compound & system & theory & remark & result \\
\hline
monoclinic HfO$_{2}$ & Si$_{\mathrm{Hf}}$–O$_{\mathrm{i}}$ center, charge 0, at a 4-fold site of O, C1 symmetry, local vibrational mode: the 2nd highest of 2, mainly a stretch of O-Si & r2SCAN meta-GGA & its lab check passed, but had no case like this; may lie within the host's longitudinal optical band & isotope shift of the harmonic wavenumber (³⁰Si in place of ²⁸Si at the defect's Si) -4.5 cm-1 \\
4H-CSi & C$_{\mathrm{Si}}$–V$_{\mathrm{Si}}$ center, 4H polytype, charge -1, Cs symmetry, local vibrational mode: the highest of 3, mostly of atoms other than the defect's C, in a phonon gap & r2SCAN meta-GGA & its lab check passed, but had no case like this; the ground state's spin is unsure & isotope shift of the harmonic wavenumber (¹³C in place of ¹²C at the defect's C) -1.0 cm-1 \\